Ba2Sr3SnS6 (C2) by r2SCAN (remark: doubtful) → mean electron mass 0.47 electron masses
(010)-oriented SnSi6C surface (Cm), 5.5 Å thick by rev-vdW-DF2 → electron affinity 4.93 eV
V2Mo3Cr4 (P-3m1), (10-10) surface, 14.5 Å film by HSE06 → density of states within about 0.2 eV of the Fermi level 0.434 states/eV per atom
CsRbCaCl4, (100) film, about 8 Å thick, with Sr for the outermost Ca by r2SCAN → electron affinity 1.01 eV
LaNi6Cu6 (C2/m), neutral Cu vacancy (site 3 of 3), 26-atom cell by BEEF-vdW → density of states within about 0.4 eV of the Fermi level 0.847 states/eV per atom
K4W2OCl10 (I4/mmm), neutral Cl vacancy (3-fold site), 34-atom cell, from the pure elements by HSE06 (remark: doubtful: it includes the strain energy of another functional's geometry) → defect formation energy 2.46 eV
Fe8Co2Si (iron cobalt silicide) (C2/m) by LDA → density of states within about 0.4 eV of the Fermi level 1.002 states/eV per atom, spin polarisation near the Fermi level -12.65 %, largest spin moment on one atom 2.426 μB
(100)-oriented MoCs2OBr5 surface (I4mm), 3.7 Å thick by HSE06 → ionization potential 6.61 eV
ZnNiGeO4 (Cmcm) by PBEsol (remark: not the ground state) → energy of formation -1.29 eV per atom
Zr3W3N4 (zirconium tungsten nitride) (C2), (100) face, 7.8 Å thick by r2SCAN → work function 3.48 eV
Nb4O5 (niobium oxide) (P42/nmc), (001) face, 9.6 Å thick by r2SCAN → mean distance to the nearest neighbour 2.054 Å, distance between the film's outermost nuclei 8.613 Å, shortest distance between two atoms 1.998 Å
1T-HfTe2 (P-3m1), substitutional sulfur on the tellurium site (S_{Te}), substitution level 1/18 by HSE06+D3(BJ) → density of states within about 0.4 eV of the Fermi level 0.154 states/eV per atom
Cu2CdSnTe4 (I-42m) by HSE06 → calculated gap between filled and empty levels 0.685 eV
Ba3CaSr2Fe2O12 (P-4) by PET-OMat-S (machine-learned potential) → volume 15.1 Å³ per atom
Ag2In5Sn (Cm), (010) surface, 4.8 Å film by PBEsol → mean distance to the nearest neighbour 2.906 Å, distance between the film's outermost nuclei 3.431 Å, shortest distance between two atoms 2.748 Å
CaRh2O6 (calcium rhodium oxide) (P-31m), neutral rhodium self-interstitial (Rh_{i}), 27 atoms per supercell, pure elements as reference by PBEsol (remark: doubtful) → defect formation energy -1.30 eV